Simulation summary

Within PBE0-D3(BJ), the gas-phase reaction MgCpCl → MgCp + Cl is found to have a Mg-Cl distance to the leaving ligand in the reactant of 2.189 Å, a total Wiberg-Mayer bond order to the leaving ligand of 0.41, a relaxed force constant of the bond that breaks of 193 N/m, a Bader charge on the leaving ligand in the reactant of -0.86 e and an electronic dissociation energy to unrelaxed fragments of 471 kJ/mol.